Calculated properties

With r²SCAN+rVV10, we obtain for Fm-3m NaI(110) on Pnma SnSe(100) a work of separation of 0.256 J/m^2, a minimum distance across the interface d_min of 3.21 Å and an interfacial dipole of 0.254 eV.
Calculations on the Ti₂AlN(0001)/Li₃Sb(111) interface with r²SCAN+rVV10 (remark: this method failed a lab check: work of separation) yield a work of separation of 1.58 J/m^2.
Calculations on the TiC(100)/Cu(111) interface with r²SCAN+rVV10 yield a work of separation of 2.46 J/m^2, a minimum distance across the interface d_min of 2.13 Å and a contact potential difference Φ(film) − Φ(substrate) of -0.339 eV.
Calculations on the PbF₂(111)/InSe(0001) (P6₃/mmc) interface with r²SCAN+rVV10 yield a work of separation of 0.330 J/m^2, a minimum distance across the interface d_min of 3.38 Å and an interfacial dipole of 0.182 eV.